Simulation summary

Calculations on the recoil ejection of TiO from the surface of initially bare TiN(100), then modified (N replaced by 2 O: 2.8 per nm²) (kick along the outward normal to the group TiO as a whole, which has 3 Ti-N and 2 Ti-O bonds to the surface and whose Ti lies 1.64 Å below the highest atom, 0.71 nm² cell at 0 K) with r²SCAN molecular dynamics (remark: not checked against measurements) yield an estimated outward kinetic energy of the ejected TiO after a recoil of 6.981 eV of 0.29 eV and an estimated outward kinetic energy of the ejected TiO after a recoil of 9.984 eV of 3.17 eV.